According to r2SCAN+rVV10, RbLa7Sb4Te4 (#166) has a net moment of 0.0 μB per atom.
According to DFT (r2SCAN), LiNiSn (F-43m) has a net moment of 0.0 μB per atom.
At the DFT (r2SCAN) level, the strontium magnesium cadmium phosphide SrMgCdP2 (#14) shows a net moment of 0.0 μB per atom.
At the DFT (r2SCAN) level, the platinum boride Pt4B (#164) (remark: the magnetic order is undecided) shows a net moment of 0.1 μB per atom.
At the DFT (r2SCAN) level, CsRbLa2Th2Ti2O12 (#81) shows a net moment of 0.0 μB per atom.
At the DFT (PBEsol) level, the potassium lanthanum iridium oxide K3LaIrO6 (#167) shows a net moment of 0.0 μB per atom.
At the DFT (r2SCAN) level, the nickel gallium silicide Ni3Ga4Si3 (#229) shows a net moment of 0.0 μB per atom.
At the DFT (r2SCAN) level, ZrV2N3 (Immm) shows a net moment of 0.0 μB per atom.
At the DFT (r2SCAN) level, the Sc-Hf-Ir-Au compound Sc2HfIr2Au2 (#139) shows a net moment of 0.0 μB per atom.
According to r2SCANh, the barium gold iodide Ba2AuI3 (#11) has a net moment of 0.0 μB per atom.
According to DFT (r2SCAN), Sc3Hf2Si3 (P63/mcm) has a net moment of 0.0 μB per atom.
At the DFT (r2SCAN) level, Li2La8Si6O25 (#143) shows a net moment of 0.0 μB per atom.